Relaxed structures from a DFT study of P on C's site at the Si core of the 30° Shockley partial in SiC (F-43m)

They can include metastable forms and reference structures, such as a clean host or a free molecule. Learned potentials proposed many of the starting structures, and made any amorphous part.

The defect in the dipole's cell (C287PSi288, charge +2, net moment 1 μB), relaxed in r2SCAN:
576
Lattice="16.4965 -15.1155 0.7512 15.6266 15.1155 -0.6638 0 0 12.3218" pbc="T T T"
C 9.615 7.21 -0.262
Si 20.335 5.356 -0.164
C 20.321 7.229 -0.171
Si 11.41 7.841 -0.184
Si 22.091 7.863 -0.227
C 11.428 9.743 -0.164
C 16.851 2.199 -0.052
Si 13.27 2.822 -0.09
Si 18.609 2.837 -0.076
C 13.223 4.708 -0.141
C 18.571 4.717 -0.122
Si 15.002 5.337 -0.12
C 14.987 7.224 -0.132
Si 16.768 7.851 -0.128
C 16.773 9.737 -0.104
Si 13.231 10.364 -0.104
Si 18.551 10.363 -0.123
C 18.573 12.247 -0.071
Si 11.666 0.297 0.041
Si 16.929 0.315 0.035
C 13.291 12.259 -0.025
Si 15.088 12.898 -0.013
C 9.974 -0.365 0.115
Si 9.988 -2.254 0.229
Si 20.597 -2.188 0.202
C 22.519 -5.337 0.322
Si 8.253 -4.814 0.366
Si 24.31 -4.703 0.4
C 8.274 -2.996 0.36
C 24.323 -2.763 0.376
C 6.463 -5.392 0.453
Si 4.71 -2.235 0.547
Si 26.166 -2.178 0.656
C 4.738 -0.339 0.658
Si 3.053 0.318 0.743
C 31.692 -0.321 0.845
C 26.319 -0.284 0.922
Si 29.948 0.325 0.897
C 3.239 2.21 0.913
Si 5.061 2.816 0.974
Si 26.544 2.914 1.133
C 5.099 4.711 1.058
C 26.547 4.773 1.167
Si 6.905 5.31 1.191
Si 8.71 7.858 1.246
C 7.369 -0.504 1.258
C 8.786 2.141 1.318
C 24.767 2.34 1.264
C 10.528 4.693 1.332
Si 22.991 5.395 1.288
C 22.984 7.256 1.296
Si 24.759 0.534 1.446
Si 10.567 2.801 1.386
Si 21.255 2.869 1.41
C 15.902 4.711 1.428
C 21.232 4.74 1.37
Si 12.315 5.328 1.384
Si 17.673 5.343 1.418
C 12.307 7.222 1.368
C 17.657 7.225 1.408
Si 14.096 7.847 1.407
Si 19.431 7.855 1.38
C 14.11 9.739 1.434
C 19.431 9.732 1.399
Si 15.899 10.368 1.448
C 23.132 -0.295 1.543
C 14.179 2.194 1.474
C 19.51 2.212 1.47
Si 15.946 2.827 1.475
C 15.943 12.258 1.512
Si 17.73 12.894 1.498
C 12.523 -0.327 1.619
C 17.841 -0.315 1.589
Si 9.002 0.265 1.571
Si 14.275 0.309 1.583
Si 19.587 0.332 1.562
C 14.408 -12.898 1.691
Si 16.195 -12.268 1.67
C 16.234 -10.379 1.73
Si 18.021 -9.754 1.742
Si 16.215 -4.718 1.739
C 16.165 -2.833 1.691
Si 12.605 -2.211 1.706
Si 17.926 -2.2 1.69
Si 12.697 -9.728 1.777
C 12.691 -7.853 1.796
C 18.032 -7.863 1.765
Si 14.465 -7.228 1.765
Si 19.819 -7.241 1.802
C 14.444 -5.346 1.753
C 19.81 -5.344 1.783
Si 10.886 -4.733 1.815
Si 21.593 -4.716 1.834
C 10.853 -2.854 1.78
C 21.559 -2.816 1.771
Si 7.36 -2.304 1.84
Si 23.342 -2.173 1.83
C 23.416 -7.89 1.921
Si 9.135 -7.243 1.896
C 9.124 -5.379 1.909
C 25.222 -5.337 1.967
Si 5.577 -4.762 2.008
C 5.592 -2.893 2.037
Si 27.03 -4.736 2.113
Si 5.801 0.271 2.113
C 27.068 -2.833 2.187
Si 28.895 -2.217 2.263
C 2.194 -0.326 2.277
Si 0.452 0.317 2.326
C 29.024 -0.319 2.409
Si 27.306 0.346 2.491
C 5.99 2.152 2.504
C 27.384 2.233 2.642
Si 25.663 5.394 2.73
Si 7.818 2.738 2.781
Si 23.875 2.952 2.825
C 7.815 4.66 2.767
C 23.879 4.794 2.815
Si 9.609 5.31 2.842
C 9.611 7.223 2.809
C 22.154 2.237 2.946
C 13.221 4.704 2.94
Si 20.334 5.362 2.916
C 14.989 7.222 2.949
C 20.322 7.236 2.909
Si 11.407 7.848 2.893
Si 22.093 7.872 2.852
C 11.422 9.751 2.913
C 11.484 2.178 2.967
C 16.851 2.2 3.027
Si 13.264 2.816 2.993
Si 18.607 2.84 3.003
C 18.571 4.72 2.958
Si 15.002 5.334 2.961
Si 16.77 7.852 2.953
C 16.781 9.739 2.976
Si 13.222 10.368 2.974
Si 18.562 10.368 2.957
C 13.264 12.263 3.044
C 18.607 12.258 3.007
C 15.186 -0.32 3.129
C 20.487 -0.305 3.125
Si 11.584 0.298 3.134
Si 16.933 0.316 3.111
Si 22.207 0.36 3.056
Si 15.068 12.897 3.062
C 17.063 -12.903 3.2
Si 13.542 -12.255 3.25
Si 18.861 -12.275 3.212
C 13.506 -2.841 3.245
C 18.847 -2.83 3.25
Si 15.261 -2.205 3.216
C 9.791 -0.346 3.216
C 13.569 -10.372 3.302
C 18.907 -10.384 3.283
Si 20.703 -9.767 3.339
Si 15.351 -9.745 3.279
C 15.354 -7.859 3.301
Si 11.802 -7.232 3.349
Si 17.135 -7.234 3.302
C 11.784 -5.358 3.341
C 17.118 -5.346 3.288
Si 13.549 -4.722 3.293
Si 18.895 -4.72 3.305
Si 9.943 -2.221 3.314
Si 20.614 -2.193 3.265
C 10.031 -7.865 3.409
C 20.721 -7.867 3.356
Si 22.515 -7.249 3.433
C 22.52 -5.333 3.4
C 24.328 -2.76 3.41
C 6.456 -5.373 3.534
Si 8.217 -4.734 3.452
Si 24.315 -4.697 3.47
C 8.18 -2.819 3.452
Si 4.774 -2.244 3.623
Si 26.171 -2.199 3.722
C 4.951 -0.351 3.714
Si 3.153 0.303 3.805
C 31.654 -0.322 3.926
C 26.37 -0.31 4.002
Si 29.913 0.324 3.98
C 3.263 2.197 3.986
Si 5.076 2.806 4.047
Si 24.749 0.533 4.099
C 5.105 4.706 4.131
Si 26.545 2.913 4.215
C 26.548 4.772 4.248
C 24.776 2.335 4.34
Si 6.907 5.309 4.267
Si 8.71 7.858 4.32
C 8.752 2.122 4.416
C 10.521 4.683 4.409
C 21.229 4.74 4.446
Si 22.988 5.397 4.374
C 12.305 7.22 4.444
C 22.982 7.257 4.374
C 19.504 2.211 4.547
Si 10.553 2.787 4.471
Si 21.249 2.869 4.486
C 15.903 4.711 4.509
Si 12.312 5.323 4.463
Si 17.674 5.343 4.499
C 17.657 7.224 4.49
Si 14.096 7.846 4.484
Si 19.43 7.853 4.462
C 14.11 9.739 4.508
C 19.429 9.73 4.484
Si 15.9 10.368 4.524
C 23.18 -0.271 4.612
Si 14.279 0.308 4.646
Si 19.569 0.33 4.64
C 14.181 2.194 4.552
Si 15.947 2.827 4.555
C 15.945 12.259 4.578
Si 17.732 12.895 4.565
C 12.531 -0.33 4.668
C 17.828 -0.316 4.667
C 14.396 -12.899 4.771
Si 16.187 -12.267 4.75
C 16.229 -10.379 4.81
Si 18.018 -9.752 4.823
C 18.031 -7.861 4.846
Si 14.464 -7.229 4.847
C 14.443 -5.347 4.835
Si 16.213 -4.72 4.82
C 10.854 -2.859 4.836
C 16.161 -2.835 4.769
C 21.562 -2.809 4.841
Si 12.606 -2.214 4.774
Si 17.92 -2.202 4.762
Si 23.349 -2.155 4.848
Si 8.93 0.257 4.823
Si 12.696 -9.729 4.859
C 12.69 -7.854 4.879
Si 19.818 -7.24 4.882
C 19.811 -5.342 4.863
Si 10.887 -4.737 4.883
Si 21.595 -4.712 4.908
C 23.417 -7.891 4.999
Si 9.135 -7.245 4.957
C 9.125 -5.383 4.954
C 25.22 -5.336 5.046
Si 5.574 -4.768 5.101
C 5.579 -2.902 5.15
Si 7.338 -2.298 5.102
Si 27.027 -4.732 5.195
C 27.059 -2.827 5.275
Si 28.886 -2.211 5.343
C 2.205 -0.324 5.318
Si 0.457 0.317 5.377
Si 5.723 0.288 5.366
C 28.992 -0.313 5.502
Si 27.25 0.356 5.596
C 5.957 2.174 5.603
C 7.342 -0.492 5.682
C 27.374 2.237 5.726
C 7.809 4.664 5.848
Si 25.656 5.397 5.811
Si 7.798 2.75 5.871
Si 23.88 2.921 5.906
C 23.879 4.781 5.89
Si 9.609 5.303 5.919
C 9.616 7.209 5.879
Si 22.091 7.862 5.934
C 11.5 2.181 6.045
C 22.146 2.246 6.013
C 13.223 4.709 6.02
C 18.57 4.717 6.04
Si 15.003 5.336 6.041
Si 20.335 5.355 5.998
C 14.987 7.224 6.029
C 20.321 7.229 5.991
Si 11.409 7.845 5.969
Si 16.768 7.851 6.034
C 11.427 9.748 5.989
Si 13.23 10.367 6.048
Si 18.551 10.363 6.038
Si 22.211 0.383 6.097
C 16.851 2.198 6.109
Si 13.271 2.822 6.071
Si 18.608 2.837 6.085
C 16.773 9.737 6.057
C 18.573 12.247 6.088
C 13.289 12.262 6.107
Si 15.086 12.899 6.133
C 15.172 -0.32 6.213
C 20.482 -0.299 6.18
Si 11.667 0.296 6.203
Si 16.927 0.314 6.194
C 17.065 -12.904 6.272
Si 13.534 -12.257 6.332
Si 18.864 -12.277 6.285
C 13.497 -2.837 6.327
C 18.831 -2.833 6.32
Si 15.257 -2.205 6.298
Si 20.582 -2.187 6.315
C 9.975 -0.366 6.276
C 13.566 -10.374 6.383
C 18.907 -10.386 6.357
Si 20.704 -9.774 6.415
Si 15.349 -9.747 6.361
C 15.354 -7.861 6.382
C 20.72 -7.872 6.435
Si 11.797 -7.228 6.43
Si 17.133 -7.236 6.382
C 11.775 -5.351 6.422
C 17.117 -5.348 6.368
Si 13.544 -4.72 6.375
Si 18.891 -4.723 6.382
C 24.311 -2.758 6.448
Si 9.988 -2.254 6.39
C 10.022 -7.851 6.489
Si 22.514 -7.256 6.511
C 22.516 -5.338 6.479
Si 8.253 -4.815 6.527
Si 24.306 -4.7 6.541
C 8.274 -2.996 6.521
C 6.464 -5.392 6.614
Si 4.71 -2.235 6.708
Si 26.158 -2.165 6.806
C 4.737 -0.339 6.818
Si 3.052 0.317 6.902
C 31.684 -0.32 6.995
Si 29.937 0.326 7.045
C 26.298 -0.278 7.104
C 3.238 2.208 7.073
Si 5.06 2.813 7.134
C 5.097 4.707 7.219
Si 26.523 2.911 7.294
C 26.543 4.772 7.327
C 7.369 -0.504 7.42
C 24.75 2.348 7.42
Si 6.904 5.301 7.35
Si 8.72 7.826 7.388
C 8.786 2.14 7.478
Si 10.566 2.801 7.546
C 10.527 4.694 7.489
C 21.234 4.734 7.53
Si 12.314 5.328 7.543
Si 22.991 5.395 7.451
C 12.305 7.223 7.525
C 22.983 7.256 7.457
Si 19.431 7.854 7.541
C 23.056 -0.254 7.628
C 14.18 2.194 7.636
C 19.512 2.208 7.631
Si 15.947 2.826 7.637
Si 21.26 2.859 7.57
C 15.903 4.711 7.59
Si 17.674 5.342 7.58
C 17.657 7.224 7.57
Si 14.095 7.849 7.566
C 14.108 9.743 7.591
C 19.431 9.732 7.56
Si 15.898 10.369 7.607
Si 23.187 -2.08 7.732
C 17.84 -0.318 7.748
Si 9.002 0.264 7.732
Si 14.277 0.309 7.746
Si 19.585 0.327 7.716
Si 24.724 0.532 7.747
C 15.94 12.261 7.666
Si 17.728 12.895 7.655
C 14.403 -12.898 7.847
Si 16.191 -12.269 7.828
Si 17.927 -2.202 7.845
C 12.525 -0.327 7.781
C 16.231 -10.381 7.89
Si 18.018 -9.757 7.902
Si 12.693 -9.73 7.938
C 18.029 -7.866 7.925
Si 14.464 -7.229 7.926
C 19.805 -5.35 7.943
C 14.444 -5.347 7.913
Si 16.214 -4.72 7.9
C 10.854 -2.854 7.942
C 16.166 -2.835 7.85
C 21.501 -2.824 7.897
Si 12.607 -2.211 7.868
C 12.69 -7.854 7.957
Si 19.813 -7.247 7.961
Si 10.887 -4.734 7.977
Si 21.584 -4.727 7.981
Si 7.36 -2.305 8.002
C 23.415 -7.9 8.08
Si 9.135 -7.243 8.057
C 9.124 -5.379 8.07
C 25.237 -5.377 8.106
Si 5.577 -4.763 8.169
C 5.591 -2.893 8.198
Si 27.044 -4.74 8.273
C 27.116 -2.83 8.331
Si 5.8 0.27 8.274
Si 28.933 -2.214 8.401
C 2.192 -0.326 8.434
Si 0.449 0.317 8.482
C 29.042 -0.316 8.565
Si 27.326 0.36 8.643
C 5.989 2.149 8.665
C 27.385 2.243 8.797
Si 7.817 2.734 8.942
C 7.814 4.655 8.928
Si 25.662 5.394 8.892
Si 23.888 2.957 8.991
C 23.878 4.802 8.979
Si 9.609 5.302 9.004
C 9.611 7.214 8.971
Si 22.094 7.871 9.014
C 11.483 2.18 9.129
C 22.163 2.233 9.111
C 13.219 4.705 9.101
C 18.573 4.718 9.12
Si 15.001 5.335 9.122
Si 20.338 5.357 9.077
C 14.987 7.224 9.109
C 20.323 7.233 9.07
Si 11.408 7.842 9.053
Si 16.769 7.853 9.114
C 11.426 9.747 9.074
C 16.779 9.741 9.137
Si 13.228 10.369 9.134
Si 18.561 10.368 9.118
Si 22.206 0.351 9.215
C 16.855 2.199 9.189
Si 13.264 2.816 9.154
Si 18.612 2.837 9.166
C 13.274 12.267 9.205
C 18.603 12.259 9.167
Si 15.076 12.899 9.222
C 15.191 -0.321 9.292
C 20.483 -0.306 9.288
Si 11.584 0.298 9.295
Si 16.94 0.315 9.275
C 17.06 -12.904 9.358
Si 13.54 -12.252 9.408
Si 18.858 -12.279 9.371
C 18.902 -10.389 9.443
Si 15.35 -9.745 9.44
C 17.118 -5.347 9.449
C 13.509 -2.841 9.407
C 18.846 -2.832 9.412
Si 15.266 -2.205 9.378
Si 20.606 -2.186 9.426
C 9.791 -0.346 9.377
C 13.569 -10.37 9.462
Si 20.697 -9.778 9.499
C 15.354 -7.859 9.462
C 20.709 -7.882 9.516
Si 11.803 -7.231 9.51
Si 17.134 -7.235 9.463
C 11.785 -5.357 9.502
Si 13.55 -4.722 9.455
Si 18.894 -4.722 9.467
P 24.35 -2.723 9.532
Si 9.943 -2.221 9.475
C 10.032 -7.863 9.57
Si 22.497 -7.284 9.594
C 22.495 -5.371 9.562
Si 24.317 -4.923 9.64
Si 8.218 -4.734 9.614
C 8.18 -2.819 9.613
C 6.456 -5.374 9.695
Si 4.771 -2.244 9.784
Si 26.437 -2.106 9.927
C 4.949 -0.351 9.874
Si 3.151 0.302 9.965
C 31.664 -0.321 10.087
Si 29.927 0.326 10.141
Si 24.785 0.523 10.131
C 3.261 2.196 10.147
C 26.472 -0.266 10.205
Si 5.074 2.802 10.208
C 5.103 4.702 10.292
Si 26.546 2.914 10.379
C 26.553 4.775 10.41
Si 6.906 5.3 10.43
C 24.788 2.338 10.506
Si 22.991 5.398 10.536
C 22.983 7.258 10.538
Si 8.718 7.825 10.5
C 8.751 2.121 10.578
Si 10.552 2.787 10.634
C 10.519 4.685 10.574
C 21.233 4.736 10.61
Si 12.311 5.323 10.625
C 12.304 7.219 10.607
C 17.657 7.224 10.65
Si 14.095 7.847 10.647
Si 19.43 7.853 10.622
C 19.428 9.73 10.644
C 14.182 2.194 10.713
C 19.512 2.209 10.713
Si 15.948 2.827 10.715
Si 21.259 2.863 10.651
C 15.903 4.711 10.669
Si 17.674 5.342 10.659
C 14.109 9.74 10.672
Si 15.899 10.369 10.687
C 15.942 12.26 10.744
Si 17.731 12.896 10.728
C 12.532 -0.33 10.829
C 17.839 -0.316 10.837
C 23.188 -0.238 10.801
Si 14.28 0.309 10.807
Si 19.584 0.329 10.811
C 14.398 -12.897 10.93
Si 16.188 -12.267 10.91
C 16.167 -2.833 10.933
Si 12.607 -2.213 10.934
Si 17.929 -2.202 10.931
C 16.23 -10.378 10.971
Si 18.017 -9.753 10.984
Si 12.698 -9.726 11.02
C 12.692 -7.852 11.04
C 18.029 -7.862 11.007
Si 14.466 -7.228 11.008
Si 19.815 -7.243 11.044
C 14.445 -5.346 10.997
C 19.81 -5.344 11.024
Si 10.888 -4.736 11.043
Si 16.215 -4.719 10.982
C 10.855 -2.859 10.996
C 21.53 -2.813 11.027
Si 8.929 0.257 10.984
Si 9.136 -7.245 11.118
C 9.125 -5.382 11.115
Si 21.593 -4.72 11.082
C 23.415 -7.9 11.162
C 25.232 -5.374 11.233
Si 23.246 -2.075 11.229
Si 5.574 -4.768 11.262
C 5.578 -2.902 11.311
Si 7.338 -2.298 11.263
Si 27.043 -4.747 11.361
C 27.119 -2.84 11.475
Si 28.933 -2.209 11.531
C 2.206 -0.324 11.481
Si 0.459 0.317 11.542
Si 5.722 0.287 11.528
C 29.032 -0.312 11.679
C 7.341 -0.492 11.843
Si 27.302 0.37 11.757
C 5.957 2.174 11.764
C 27.392 2.247 11.892
Si 7.798 2.75 12.034
C 7.809 4.664 12.012
Si 25.66 5.398 11.97
Si 23.895 2.921 12.052
C 23.885 4.78 12.055
Si 9.608 5.303 12.09
C 11.5 2.181 12.207
C 22.158 2.252 12.194
Si 22.242 0.392 12.294
C 17.065 -12.903 12.434
Si 18.865 -12.277 12.447
C 15.173 -0.319 12.374
C 20.51 -0.298 12.366
Si 13.545 -12.252 12.495
C 13.572 -10.369 12.544
C 18.908 -10.385 12.518
Si 15.352 -9.744 12.522
C 15.356 -7.859 12.543
Si 17.135 -7.234 12.544
C 17.119 -5.346 12.53
Si 13.545 -4.719 12.535
Si 18.895 -4.72 12.549
C 13.498 -2.836 12.488
C 18.84 -2.829 12.498
Si 15.259 -2.204 12.459
Si 20.704 -9.773 12.577
C 20.721 -7.871 12.596
Si 11.799 -7.226 12.59
C 11.776 -5.35 12.583
C 10.024 -7.85 12.651
Si 22.514 -7.255 12.675
